Relaxed structures from a DFT study of these cases:
- Si in place of one Ti atom 0.2 Å below the TiN(100) surface
- Si in place of one Ti atom 2.2 Å below the TiN(100) surface
- Si in place of one Ti atom 4.2 Å below the TiN(100) surface

They can include metastable forms, forms that only their symmetry keeps from distorting, and reference structures, such as a clean host or a free molecule. Many lattices were held, and may come from another functional. Learned potentials proposed many of the starting structures, and made any amorphous part.

A slab (48 N, 1 Si and 47 Ti atoms), relaxed in rev-vdW-DF2 with the first 32 atoms held:
96
Lattice="8.4645 0 0 0 8.4645 0 0 0 24.1" pbc="T T F"
N 0 0 5.5
Ti 2.116 0 5.5
N 4.232 0 5.5
Ti 6.348 0 5.5
Ti 0 2.116 5.5
N 2.116 2.116 5.5
Ti 4.232 2.116 5.5
N 6.348 2.116 5.5
N 0 4.232 5.5
Ti 2.116 4.232 5.5
N 4.232 4.232 5.5
Ti 6.348 4.232 5.5
Ti 0 6.348 5.5
N 2.116 6.348 5.5
Ti 4.232 6.348 5.5
N 6.348 6.348 5.5
Ti 0 0 7.616
N 2.116 0 7.616
Ti 4.232 0 7.616
N 6.348 0 7.616
N 0 2.116 7.616
Ti 2.116 2.116 7.616
N 4.232 2.116 7.616
Ti 6.348 2.116 7.616
Ti 0 4.232 7.616
N 2.116 4.232 7.616
Ti 4.232 4.232 7.616
N 6.348 4.232 7.616
N 0 6.348 7.616
Ti 2.116 6.348 7.616
N 4.232 6.348 7.616
Ti 6.348 6.348 7.616
N 0 0 9.736
Ti 2.116 0.001 9.716
N 4.232 0 9.736
Ti 0.001 2.116 9.716
N 2.116 2.116 9.737
Ti 4.231 2.116 9.716
N 6.348 2.116 9.736
N 0 4.232 9.736
Ti 2.116 4.231 9.716
N 4.232 4.232 9.736
Ti 6.348 4.24 9.731
N 2.116 6.348 9.736
Ti 4.24 6.348 9.731
N 6.348 6.348 9.732
Ti 8.457 6.348 9.731
Ti 6.348 8.457 9.731
N 2.116 0 11.811
N 0 2.116 11.811
N 4.232 2.116 11.811
N 2.116 4.232 11.811
N 6.348 4.24 11.815
N 4.24 6.348 11.815
Ti 6.348 6.348 11.825
N 8.457 6.348 11.815
N 6.348 8.457 11.815
Ti 0.002 0.002 11.863
Ti 4.23 0.002 11.863
Ti 2.116 2.116 11.871
Ti 6.348 2.116 11.87
Ti 0.002 4.23 11.863
Ti 4.23 4.23 11.863
Ti 2.116 6.348 11.87
Ti 6.348 0.019 13.906
Ti 4.258 2.116 13.912
Ti 8.439 2.116 13.912
Ti 6.348 4.213 13.906
Ti 2.116 4.258 13.912
Ti 0.019 6.348 13.906
Ti 4.213 6.348 13.906
Ti 2.116 8.439 13.912
N 0.005 0.005 13.96
N 4.227 0.005 13.96
N 2.116 2.116 13.967
N 6.348 2.116 13.974
N 0.005 4.227 13.96
N 4.227 4.227 13.96
N 2.116 6.348 13.974
N 6.348 6.348 14.084
Ti 0.028 0.028 15.928
Ti 4.204 0.028 15.928
Ti 2.116 2.116 15.932
Ti 6.348 2.116 15.947
Ti 0.028 4.204 15.928
Ti 4.204 4.204 15.928
Ti 2.116 6.348 15.947
Si 6.348 6.348 15.926
N 4.259 2.116 16.13
N 8.438 2.116 16.13
N 2.116 4.259 16.13
N 6.348 4.364 16.059
N 4.363 6.348 16.059
N 8.333 6.348 16.059
N 6.348 8.334 16.059
N 2.116 8.438 16.13

A slab (48 N, 1 Si and 47 Ti atoms), relaxed in rev-vdW-DF2 with the first 32 atoms held:
96
Lattice="8.4645 0 0 0 8.4645 0 0 0 24.1" pbc="T T F"
N 0 0 5.5
Ti 2.116 0 5.5
N 4.232 0 5.5
Ti 6.348 0 5.5
Ti 0 2.116 5.5
N 2.116 2.116 5.5
Ti 4.232 2.116 5.5
N 6.348 2.116 5.5
N 0 4.232 5.5
Ti 2.116 4.232 5.5
N 4.232 4.232 5.5
Ti 6.348 4.232 5.5
Ti 0 6.348 5.5
N 2.116 6.348 5.5
Ti 4.232 6.348 5.5
N 6.348 6.348 5.5
Ti 0 0 7.616
N 2.116 0 7.616
Ti 4.232 0 7.616
N 6.348 0 7.616
N 0 2.116 7.616
Ti 2.116 2.116 7.616
N 4.232 2.116 7.616
Ti 6.348 2.116 7.616
Ti 0 4.232 7.616
N 2.116 4.232 7.616
Ti 4.232 4.232 7.616
N 6.348 4.232 7.616
N 0 6.348 7.616
Ti 2.116 6.348 7.616
N 4.232 6.348 7.616
Ti 6.348 6.348 7.616
N 0 0.001 9.736
Ti 2.121 0.005 9.718
N 4.232 0.005 9.733
Ti 6.343 0.005 9.718
Ti 0 2.116 9.731
N 2.121 2.116 9.733
Ti 4.232 2.116 9.689
N 6.344 2.116 9.733
N 0 4.232 9.736
Ti 2.121 4.227 9.718
N 4.232 4.227 9.733
Ti 6.343 4.227 9.718
Ti 0 6.348 9.723
N 2.117 6.348 9.736
Ti 4.232 6.349 9.731
N 6.348 6.348 9.736
N 0 2.116 11.817
Ti 2.083 2.116 11.831
Ti 6.382 2.116 11.831
N 2.114 4.234 11.813
N 6.35 4.234 11.813
Ti 4.232 4.266 11.831
N 0 6.348 11.81
N 4.232 6.348 11.817
Ti 4.232 8.431 11.831
N 2.114 8.462 11.813
N 6.35 8.462 11.813
Ti 0 0.008 11.86
Ti 0 4.225 11.86
Ti 2.124 6.348 11.86
Ti 6.341 6.348 11.86
N 4.232 2.116 12.008
N 4.232 0.137 13.944
Ti 0 2.116 13.915
N 2.254 2.116 13.944
Si 4.232 2.116 13.935
N 6.211 2.116 13.944
N 4.232 4.095 13.944
Ti 2.095 4.254 13.913
Ti 6.37 4.254 13.913
Ti 0 6.349 13.911
Ti 4.232 6.348 13.915
Ti 2.094 8.443 13.913
Ti 6.37 8.443 13.913
N 0 0.004 13.96
N 0 4.228 13.959
N 2.121 6.348 13.96
N 6.344 6.348 13.959
N 4.232 2.116 15.828
Ti 0 0.001 15.939
Ti 2.071 2.116 15.927
Ti 6.394 2.116 15.927
Ti 0 4.231 15.939
Ti 4.232 4.278 15.927
Ti 2.117 6.348 15.939
Ti 6.347 6.348 15.939
Ti 4.232 8.419 15.927
N 2.124 0.008 16.117
N 6.34 0.008 16.117
N 0 2.116 16.116
N 2.124 4.224 16.117
N 6.34 4.224 16.117
N 0 6.348 16.116
N 4.232 6.349 16.116

A slab (48 N, 1 Si and 47 Ti atoms), relaxed in rev-vdW-DF2 with the first 32 atoms held:
96
Lattice="8.4645 0 0 0 8.4645 0 0 0 24.1" pbc="T T F"
N 0 0 5.5
Ti 2.116 0 5.5
N 4.232 0 5.5
Ti 6.348 0 5.5
Ti 0 2.116 5.5
N 2.116 2.116 5.5
Ti 4.232 2.116 5.5
N 6.348 2.116 5.5
N 0 4.232 5.5
Ti 2.116 4.232 5.5
N 4.232 4.232 5.5
Ti 6.348 4.232 5.5
Ti 0 6.348 5.5
N 2.116 6.348 5.5
Ti 4.232 6.348 5.5
N 6.348 6.348 5.5
Ti 0 0 7.616
N 2.116 0 7.616
Ti 4.232 0 7.616
N 6.348 0 7.616
N 0 2.116 7.616
Ti 2.116 2.116 7.616
N 4.232 2.116 7.616
Ti 6.348 2.116 7.616
Ti 0 4.232 7.616
N 2.116 4.232 7.616
Ti 4.232 4.232 7.616
N 6.348 4.232 7.616
N 0 6.348 7.616
Ti 2.116 6.348 7.616
N 4.232 6.348 7.616
Ti 6.348 6.348 7.616
Ti 2.116 0.032 9.698
N 4.234 0.002 9.732
N 8.462 0.002 9.732
Ti 0.008 2.116 9.719
N 2.116 2.116 9.744
Ti 4.225 2.116 9.719
N 6.348 2.116 9.732
Ti 2.116 4.2 9.698
N 4.234 4.23 9.732
Ti 6.348 4.24 9.719
N 8.462 4.23 9.732
Ti 4.264 6.348 9.698
N 6.348 6.348 9.744
Ti 8.433 6.348 9.698
Ti 6.348 8.457 9.719
N 2.116 6.348 9.884
N 0.004 2.116 11.808
N 4.228 2.116 11.808
N 6.348 4.237 11.808
N 2.116 4.392 11.813
N 0.16 6.348 11.813
Si 2.116 6.348 11.797
N 4.072 6.348 11.813
N 2.116 8.305 11.813
N 6.348 8.46 11.808
Ti 4.25 0.018 11.855
Ti 8.446 0.018 11.855
Ti 2.116 2.116 11.864
Ti 6.348 2.116 11.855
Ti 4.25 4.214 11.855
Ti 8.446 4.214 11.855
Ti 6.348 6.348 11.864
N 2.116 6.348 13.799
Ti 2.116 0.034 13.917
Ti 0.024 2.116 13.903
N 2.116 2.116 13.947
Ti 4.208 2.116 13.902
Ti 2.116 4.198 13.918
Ti 6.348 4.256 13.903
Ti 4.266 6.348 13.917
N 6.348 6.348 13.947
Ti 8.431 6.348 13.918
Ti 6.348 8.44 13.903
N 4.235 0.003 13.956
N 8.461 0.003 13.956
N 6.348 2.116 13.963
N 4.235 4.229 13.956
N 8.461 4.229 13.956
Ti 2.116 2.116 15.931
Ti 6.348 2.116 15.929
Ti 0.005 4.237 15.929
Ti 4.227 4.237 15.93
Ti 2.116 6.348 15.89
Ti 6.348 6.348 15.931
Ti 0.005 8.459 15.93
Ti 4.227 8.459 15.93
N 6.348 0.001 16.103
N 4.233 2.116 16.103
N 8.463 2.116 16.103
N 2.116 4.248 16.09
N 6.348 4.231 16.103
N 0.016 6.348 16.09
N 4.216 6.348 16.09
N 2.116 8.448 16.09
